Zn₂MgSSe₂ [Imm2] / r2SCAN meta-GGA / V/N 22.7 Å^3/atom
Cu2PtAl3 [P4/mmm] / SevenNet-l3i5 (machine-learned potential) (remark: without LO-TO splitting) / maximum zone-center phonon frequency (no LO-TO splitting) 306 cm^-1
AlCr [Fd3̄m], -1.5% equibiaxial strain in (110) / DFT (PBEsol) / ρ 5.282 g/cm^3 / average nearest-neighbor distance 2.496 angstrom / minimum first-shell distance around Al 2.513 angstrom / longest Al bond length in the first coordination shell 2.541 angstrom / strain perpendicular to the (110) plane 1.038 %
NaSrGeNbO₆ [F4̄3m] / DFT (PBEsol) / V/N 11.5 Å^3/atom